Simulation summary

We ran r2SCAN on HSE06 geometries on Cu on Ga's site in zinc-blende GaP [F-43m] (charge -1, spin 1/2, about C1 symmetry, nucleus: P with 1 Cu at 2.29 Å and 3 Ga at 2.32 to 2.35 Å, 2.29 Å from the atom with the most spin) (remark: the isotropic part lacks core polarization) and found that its isotropic ³¹P hyperfine coupling a is 46.4 MHz and its axial ³¹P hyperfine coupling b (A∥ = a + 2b) is 19.4 MHz. We ran HSE06 on P-site S adjacent to an In-site vacancy in ZB InP (charge 0, spin 1, about Cs symmetry, nucleus: P with 3 In at 2.52 to 2.53 Å, 3.99 Å from the atom with the most spin) (remark: the ground state is unsure; the isotropic part lacks core polarization) and found that its isotropic ³¹P hyperfine coupling a is 111 MHz and its axial ³¹P hyperfine coupling b (A∥ = a + 2b) is 8.79 MHz. When P on Si's site next to interstitial H in HfSiO4 [I41/amd] (charge -1, spin 1/2, about C1 symmetry, nucleus: P with 1 H at 1.40 Å and 4 O at 1.69 to 1.78 Å, part of the defect and with the most spin) is calculated with r2SCAN on HSE06 geometries (remark: this charge is never the stable one; the isotropic part lacks core polarization), the isotropic ³¹P hyperfine coupling a is 2311 MHz and the axial ³¹P hyperfine coupling b (A∥ = a + 2b) is 136 MHz.